Computed values

We ran r²SCAN+U on KUTiO5 (C2/c) and found that its electron mass (along b) is 4.2 m_e, its electron mass (at 11° from [101]) is 4.3 m_e and its electron mass (at 7° from [10−1]) is 4.4 m_e.
When Bi2CuPdO6 (P21/c) is calculated with r2SCAN, the electron mass (at 3° from a) is 0.66 m_e, the electron mass (along b) is 2.2 m_e and the electron mass (at 3° from the normal to the ab plane) is 12 m_e.
We ran r²SCAN+U+rVV10 on NiF3 (P2/m) and found that its electron mass (along a) is 2.6 m_e and its electron mass (along b) is 9.2 m_e.
We ran r²SCAN+rVV10 on rhombohedral As1 Br6 Li1 Na2 (R3, no. 146) and found that its electron mass (in the ab plane) is 5.5 m_e and its electron mass (along c) is 2.8 m_e.